Computed values

interstitial hydrogen near the interface between amorphous Al2O3 and bixbyite In2O3(001) (2.1 Å into the amorphous Al2O3 from interface 1, bonded to 1 O at charge +1, bonded to 1 Al at charge -1) was studied in r2SCAN (remark: one site in one model; one charge is only metastable; the same calculation in HSE06 missed its lab check), where its ε(+1/-1) − E_VBM of bixbyite In2O3 equals 3.39 eV.